Simulation summary

Within PBE, Lu4ScGaAl2O12 (space group R3, #146) (uniaxially strained by +2.4% along [1-100]) is found to have a calculated Eg of 3.60 eV.
GaAl3B2N6 (space group Cm, #8) was studied in PBE0@PBE, where its calculated Eg equals 4.13 eV.
InBi (space group Pmmn, #59) was studied in PBE+SOC, where its calculated Eg equals 0.00 eV.
HfS (space group P63mc) was studied in PBEsol, where its calculated Eg equals 0.00 eV.
In experiments on TiO2 (phase not stated), the band gap is 3.03 eV (0 K, direct). TiO2 (space group P3_121, #152) was studied in PBE, where its calculated Eg equals 3.56 eV.
Within PW91, a sheet of ZnSnBr6 is found to have a calculated Eg of 2.03 eV.
Within B3LYP, AuCo4GaS8 (space group F-43m) (at 2 GPa) is found to have a calculated Eg of 1.91 eV.
A 2D form of SnSb2Se2Te2 (+3.2% uniaxial strain along the shortest lattice vector, other dimensions fixed) was studied in LDA, where its calculated Eg equals 0.00 eV.